Calculated properties

Si substituting for Co at the coincidence interface of B20 CoSi(001) with TiN(001), antisite defect on the most compressed Co site, one antisite atom per 0.77 nm² of interface, 4:9 surface-cell coincidence, in-plane rotation of 0°, in-plane strains of -2.4% and -2.4% in TiN by DFT (r2SCAN) (remark: not checked against measurements; an idealized interface, with no sites tried inside the TiN; r2SCAN probably overstates its magnetism; the host has moments that may be an artifact; the interface was relaxed in a higher electronic state) → energy of the segregated solute minus that of the solute on a substitutional site in bulk CoSi -0.19 eV